Calculated properties

Re at the metal/ceramic-type coincidence boundary joining Cu(111) to the Si-terminated (111) face of 3C-SiC (substituting on the most compressed Cu site, one solute atom per 0.72 nm², matched at 13:9 surface cells, rotated by 13.9°, SiC strained by -1.4% and -1.4%) was studied in DFT (r2SCAN) (remark: not checked against measurements; an idealized interface, with no sites tried inside the SiC), where its impurity segregation energy with respect to the substitutional position in bulk Cu (negative = attractive) equals -0.26 eV.
Within binary-encounter-Bethe (BEB) theory on G0W0 levels//ωB97X-D3(BJ), gaseous MoF3Cl2 (name: dichlorotrifluoromolybdenum) (remark: not checked against measurements) is found to have an electron-impact TICS at 100 eV of 13.9 Å², an electron-impact TICS at 200 eV of 11.8 Å², an electron-impact TICS at 500 eV of 7.35 Å² and an electron-impact TICS at 1000 eV of 4.56 Å².
A vacancy–H defect pair (V_Si–H_i) in 4H-silicon carbide (on the hexagonal site of Si, net spin 2 μB at charge -1 and 1 μB at charge -2, in a metastable form at charge -2) was studied in hybrid DFT (HSE06) (remark: the spin is unsure; such energies were too low in their lab check), where its vertical emission energy for recombination of a conduction band electron with the defect in charge state -1 equals 0.46 eV, its vertical photoionization energy for electron emission from charge state -2 equals 1.19 eV, its vertical luminescence energy for valence-band hole capture, initial defect charge -2 equals 1.95 eV and its vertical photoionization energy for hole emission from charge state -1 equals 2.68 eV.
[Rh(C2H3N3)(OH)(H2O)4]2+ (solvent: water) (octahedral, singlet, ligand bound by 1 ring N, protonated at ring N; ligand, in any protonation state: 1,2,4-triazole) was studied in B3LYP-D4/C-PCM with 12 explicit outer waters, where its average distance from rhodium to the nitrogen donor in the ligand's ring equals 1.998 Å, its mean rhodium–oxygen distance for coordinated OH⁻ equals 2.018 Å, its mean Rh–O(water) bond distance equals 2.071 Å, its number of solute–outer water hydrogen bonds with the solute as donor equals 9 and its total number of HBs accepted from the outer solvating waters equals 4.
A Ga atom (bonded to 4 O at 1.79 to 1.88 Å) in Ga2O3 (amorphous) (defect-free, quenched sample 5) was studied in LAK on r2SCAN geometries (remark: such values missed their lab check; a learned potential made the glass; the sign means little, as η is near 1), where its ⁷¹Ga NMR quadrupolar coupling parameter C_Q equals -21.1 MHz.
Within DD-PBE0 on HSE06 geometries, a N–Cu defect pair (N_O–Cu_i) in corundum (alumina) (charge -1, spin 1/2, about C1 symmetry, nucleus: O with 4 Al at 1.85 to 2.08 Å, 2.08 Å from the atom with the most spin) (remark: this charge is never the stable one) is found to have an isotropic ¹⁷O hyperfine constant A_iso of -178 MHz, an anisotropic ¹⁷O hyperfine coupling constant b (A∥ = a + 2b) of -14.8 MHz and an atomic spin population (Voronoi partitioning) of 0.107 electrons.
a zb-AlN supercell whose cation sublattice is 2.08% calcium and whose anion sublattice is 2.08% oxygen (stress-free, one quasi-random Al47CaN47O cell) was studied in DFT (PBEsol) (remark: the same calculation in HSE06 missed its lab check), where its calculated E_gap (counting any defect levels) equals 2.67 eV.
Within hybrid DFT (HSE06), a Ga dangling bond (backed by three As) with Si in place of the Ga near the interface of Al2O3 on In0.5Ga0.5As(110) (1.1 Å into the In0.5Ga0.5As from interface 1, the upper (110) face of In0.5Ga0.5As against Al2O3) (remark: one site in one model; one charge is only metastable; this method missed its lab check) is found to have an ε(+2/+1) − E_VBM, In0.5Ga0.5As of -0.01 eV.
Within rev-vdW-DF2, HCO on Ru(0001) with 2.9 TMM nm⁻² preadsorbed (1.02 nm² cell, tmm: trimethylenemethane) (remark: an adsorbed state may be short-lived) is found to have a net Bader charge of the adsorbate of -0.65 e, an adsorption-induced work function shift Δφ of 0.14 eV and an upper end of the adsorbate's harmonic vibrational spectrum of 2780 cm^-1.
Within DFT (r2SCAN), an In atom (bonded to 4 O; to 5 O without the defect; 3.77 Å from the defect) at an O vacancy with one H 3.2 Å away (charge -1; as H on metal; the missing O was bonded to 2 In, 1 Ga and 1 Zn; the metals nearest to the vacant site are Ga at 1.5 Å, In at 1.9 Å, In at 2.1 Å, Ga at 3.7 Å and In at 3.8 Å) in amorphous indium gallium zinc oxide with an atomic ratio of In:Ga:Zn = 4:1:1 (remark: such values missed their lab check, which had only other elements; a learned potential made the glass; it may ionize in a larger cell; metals trap two of the electrons, and in HSE06 such forms are almost never as stable as charge +1; includes a lasting rearrangement of the glass) is found to have a ¹¹⁵In NQCC (C_Q) of -425 MHz and an electric-field-gradient (EFG) asymmetry η of 0.41.
An O atom (bonded to 2 Ga and 1 Zn; to 2 Ga and 2 Zn without the defect; 2.57 Å from the defect) at an O vacancy (charge 0; the missing O was bonded to 1 In, 1 Ga and 2 Zn; nearest metals Zn at 1.6 Å, Zn at 1.6 Å, In at 2.0 Å, Ga at 2.3 Å and Zn at 3.3 Å) in amorphous In-Ga-Zn oxide (In:Ga:Zn = 2:1:3) was studied in LAK on r2SCAN geometries (remark: such values missed their lab check; a learned potential made the glass), where its ¹⁷O quadrupolar coupling constant C_Q equals 4.86 MHz.
An O atom (neighbours Ga at 1.86 Å (which has 4 O), In at 2.06 Å (6 O), In at 2.09 Å (6 O)) in In-Ga-O in the amorphous phase (In:Ga at. ratio 2:1) (defect-free, quenched sample 7, 1 eV broadening, energy scale calibrated to ZnO's measured peak) was studied in LAK with a full core hole on r2SCAN geometries (remark: such values missed their lab check; a learned potential made the glass), where its oxygen K-edge XAS onset (0.25 Mb cross-section threshold) equals 531.77 eV, its E_centroid (O K-edge XAS, 528–548 eV) equals 538.75 eV, its O K-edge NEXAFS peak position (1st of 3) equals 533.1 eV, its energy of the 2nd of 3 peaks in the O K-edge XANES equals 537.8 eV and its O K-edge XANES peak position (peak 3 of 3) equals 540.3 eV.
Within DFT (r2SCAN), a freestanding 0.7 nm (01-11) film of Ta2N (ditantalum nitride) in P-3m1 (9 atomic layers, both faces Ta-terminated and cut 0.18 Å above the next N layer) (remark: not checked against measurements) is found to have an energy ΔE above the bulk crystalline phase (T = 0 K) of 0.450 eV per atom and an effective surface energy γ_eff at 0 K (excess energy per nominal area) of 1.89 J m⁻².
Within DFT (r2SCAN), W segregated at the Σ3 (112)[1-10] symmetric tilt grain boundary in fcc Cu (most stable site, one solute atom per 0.63 nm²) is found to have a smallest W-Cu spacing around the W solute of 2.55 Å, a Bader charge of the tungsten solute of 0.58 e, an atomic magnetic moment of the W solute, Hirshfeld partitioning of 0.00 μ_B and a Voronoi volume of the W solute of 12.5 Å³.
[Mg(C2H7O7P2)(H2O)4]+ (solvent: water) (octahedral, singlet, ligand bound by 2 phosphoryl O, protonated at alcohol O and phosphoryl O ×3; ligand, in any protonation state: 1-hydroxyethane-1,1-diphosphonate) was studied in B3LYP-D4/C-PCM with no outer waters, where its r(O–H) for the most positive H equals 0.975 Å, its ZPE correction equals 568.7 kJ mol⁻¹ and its coordination number of Mg equals 6.
An O atom (bonded to 3 Ga; 2.90 Å from the defect) at interstitial H (charge -1; as H on metal; nearest metals Ga at 1.7 Å, Zn at 1.7 Å, Zn at 2.7 Å, Ga at 3.3 Å and Ga at 3.3 Å) in amorphous InGaZnO4 was studied in HSE06 on r2SCAN geometries (remark: such values missed their lab check; a learned potential made the glass; usually not the lowest form at this charge; includes a lasting rearrangement of the glass), where its ¹⁷O quadrupolar coupling constant C_Q equals 3.78 MHz.
The reaction O-Mn(EtCp)* + H2O → O-Mn(OH)* + EtCpH (co-reactant's ligand exchange; following O-H* + Mn(EtCp)2 → O-Mn(EtCp)* + EtCpH; the grafted Mn is bonded to one O and one OH of the surface) on α-cristobalite SiO2(101) with 4.9 single silanols per nm² (1.63 nm² cell) was studied in transition-state theory on r2SCAN+rVV10 (remark: this method missed its lab check on barriers; the products lie above the transition state), where its log10 of the reaction rate per free site in s⁻¹ from the gas at 1 Torr and 100 °C equals 4.4, its log10 of the reaction rate per free site in s⁻¹ from the gas at 1 Torr and 200 °C equals 3.8, its log10 of the reaction rate per free site in s⁻¹ from the gas at 1 Torr and 300 °C equals 3.5, its log10 of the reaction rate per free site in s⁻¹ from the gas at 1 Torr and 400 °C equals 3.2, its log₁₀ of the first-order rate constant for reaction from the adsorbed state, in s⁻¹, at 100 °C equals 5.1 and its log₁₀ of the first-order rate constant for reaction from the adsorbed state, in s⁻¹, at 200 °C equals 6.6.
A freestanding 0.65 nm (110) film of intermetallic Ru2Al3 in I4/mmm (3 atomic layers, 300 K, current along [1-10]) was studied in PBEsol on rescaled r2SCAN geometries (remark: not checked against measurements), where its ballistic conductance per unit width for a Fermi level shift of -0.2 eV equals 5.28 G₀/nm, its ballistic conductance per unit width for a Fermi level shift of -0.1 eV equals 5.97 G₀/nm, its ballistic conductance per unit width for a Fermi level shift of +0.1 eV equals 5.11 G₀/nm and its ballistic conductance per unit width for a Fermi level shift of +0.2 eV equals 5.29 G₀/nm.
Within RPBE//rev-vdW-DF2, the reaction Ti(CH3)2Cp2* → Ti(cyclo[CCHCHCHCH])(CH3)2(Cp)* + H* on N/Ti-terminated TiN(100) (remark: the top lies below the separated reactants or products) is found to have an E_TS relative to the gas-phase reactant of 1.86 eV.
the reaction CH3CH(CH3)OH* → CH3C(CH3)OH* + H* on Mo(110) precovered with 1.7 PhEt per nm² (1.75 nm² cell, PhEt: ethylbenzene) was studied in harmonic transition-state theory on rev-vdW-DF2 (remark: this method missed its lab check on clean surfaces' barriers; the search may have missed a lower arrangement of the layer; any barrier to entering the layer is left out; may be too fast, as any rise to the separated fragments isn't counted), where its log10(s_r) at 300 °C, with s_r the reactive sticking coefficient without blocking by the layer equals -4.4.
Within HISS, V_O near the interfaces of SiO2 on polar-terminated GaN (2.5 Å into the amorphous SiO2 from interface 1, the Ga face, (0001), of GaN against SiO2) (remark: one site in one model; a metastable level in HSE06; the same calculation in HSE06 missed its lab check) is found to have an ε(+1/0) − E_VBM, GaN of 1.30 eV.
An ordered monolayer of the phosphonic acid C12H27O3P (R-PO(OH)2 → RPO3H* + ½ H2, R = dodecyl) on pristine Ti(0001) (3.37 molecules per nm², 1 per cell) was studied in BEEF-vdW on rev-vdW-DF2 geometries (remark: not checked against measurements; r2SCAN+rVV10's magnetism here may be an artefact; without spin, though the layer may be magnetic), where its energy of reaction per attached molecule starting from the unfunctionalised substrate and the gas (negative if downhill) equals -4.25 eV.
the cleavage of the Ge–O bond by aqueous F⁻ in the Ge(SiH3)3-OH cluster model of SiGe (3 further explicit waters, etchant at 1 mol/L, associative path) was studied in ωB97M-V/C-PCM//B3LYP-D4 (remark: this method missed its lab check; the change with temperature is unreliable; rough, as its top isn't a saddle), where its decadic logarithm of the Eyring–Polanyi rate per bond in s⁻¹ at 80 °C with etchant at 1 mol dm⁻³ equals 0.1.
gaseous Pt(MeCp)Me2(NH2)⁻ (doublet, rearranged, anion of: amidodimethyl(methylcyclopentadienyl)platinum) was studied in ωB97X-D3(BJ), where its zero-point energy E_ZP equals 5.660 eV.
Within PBEsol on HSE06 geometries, a Nb–Si defect pair (NbZr–SiZr) in m-zirconia (charge 0, spin 1/2, about C1 symmetry, nucleus: Zr with 7 O at 2.03 to 2.36 Å, 3.5 Å from the atom with the most spin) is found to have an atomic spin population (Voronoi partitioning) of 0.005 electrons.
Within DFT (r2SCAN), interstitial C near the interface of nitrided SiO2 on 4H-SiC(11-20) (0.9 Å into the 4H-SiC from interface 2, bonded to 1 O at charge +2, bonded to 1 N + 3 Si at charge -2) (remark: one site in one model; includes a wider rearrangement of the stack; the same calculation in HSE06 missed its lab check) is found to have a Fermi level above the 4H-SiC VBM at which charge states -1 and -2 have equal formation energy of 2.60 eV.
Within r2SCAN+rVV10, the reaction Na-O + HF → Na-F + H-O of one molecule with one Na-O bond in amorphous Na2Si2O5 (at one 2.23 Å bond picked as typical, with the attacked Na bonded to 5 O, and the leaving O to 1 Si and 3 Na at angles of 97°, 97° and 134° to the bond) (remark: this method missed its lab check on reaction energies; a learned potential made the glass; other bonds change too; the search is unsure in glasses with a metal; the molecule falls apart with no barrier; the attacked bond doesn't fully break) is found to have a Gibbs energy of reaction Δ_rG (25 °C, all partial pressures 1 bar) of -0.54 eV, a Gibbs energy of reaction Δ_rG (400 °C, all partial pressures 1 bar) of 0.04 eV and a Gibbs energy of reaction Δ_rG (900 °C, all partial pressures 1 bar) of 0.80 eV.
an adlayer of NO on Al-terminated Ni2Al3(10-11) (1.21 nm² cell) was studied in RPBE//rev-vdW-DF2 (remark: not checked against measurements; at best metastable in rev-vdW-DF2; lies above a mixture of thinner and denser layers in rev-vdW-DF2), where its ΔE_ads per adsorbate (mean, 8.3 nm^-2, negative = exothermic) equals -2.70 eV.
the elementary step *HCO → *CH + *O on the Si/Ti-terminated (131) facet of TiSi2 (C54 structure, a < b < c) was studied in rev-vdW-DF2 (remark: not checked against measurements), where its ΔE of reaction with adsorbates at infinite separation equals -1.51 eV.
Within hybrid DFT (HSE06), a B atom occupying a La lattice site (BLa) in rhombohedral lanthanum aluminate in R-3c (remark: a lower state may be missing) is found to have a highest stable charge state of 1 e.
The etch step *InCl + HCl(g) → *InCl-Cl + H (on 1 As) (HCl splitting its H-Cl bond; once the site has reacted with 1 HCl) on bare In0.5Ga0.5As(110) slab (1.46 nm² cell) was studied in HSE06-D3(BJ)//r2SCAN+rVV10 (remark: not checked against measurements; a higher saddle may lie on the way; the alloy is an ordered stand-in; the saddle covers only a later part of the step), where its activation energy from the adsorbed state equals 0.25 eV and its energy of the transition state with respect to the infinitely separated reactants equals -0.42 eV.
a Si vacancy near the interface of SiO2 on Si(111) (4.9 Å into the Si from interface 1, at a site bonded to 4 Si) was studied in hybrid DFT (HSE06) (remark: one site in one model), where its net spin magnetic moment in charge state +2 equals 0.00 μ_B and its shortest Si–Si internuclear distance across the vacancy with defect charge q = +2 equals 3.16 Å.